r2SCAN gives Ca5CuZn4 (space group No. 123) an avg. Bader charge (Ca) of 1.29 e, an avg. Bader charge (Cu) of -1.34 e and an avg. Bader charge (Zn) of -1.27 e. r2SCAN gives Sr2RhCu3Sb4 (space group P-4m2) a ΔHf of -0.53 eV per atom. r2SCAN predicts that CaHfCu4Al2 (space group No. 187) has an electronic density of states at the Fermi level N(EF) of 0.43 per eV per atom. r2SCAN predicts that LaRuIrP2 (space group No. 129) has an avg. Bader charge (La) of 1.59 e, an avg. Bader charge (Ru) of -0.20 e, an avg. Bader charge (Ir) of -0.70 e and an avg. Bader charge (P) of -0.35 e.